First-principles data

Calculations on the reaction O-H* + Ru(tmm)(CO)3 → O-Ru(CO)3(tmm·H)* (Ru(tmm)(CO)3 = tricarbonyl(trimethylenemethane)ruthenium) at a full inhibitor layer of trimethoxy(propyl)silane (bound by Si(nPr)(OMe)3 + H* → SiC5H13O2* + CH4O; 2.8 per nm²), less one molecule per cell, on a-SiO2 (4.1 OH/nm²) (slab cell with a surface area of 1.45 nm²) with HSE06-D3(BJ)//r²SCAN+rVV10 (remark: not checked against measurements; an unconfirmed saddle; one patch of a glass that a learned potential made; the slab has a lower form) yield a TS energy relative to separated reactants of 0.84 eV, an activation barrier from the adsorbed state of 1.68 eV and an inhibitor-induced shift in transition-state energy (inhibited minus uninhibited surface, each at its best site) of 0.72 eV.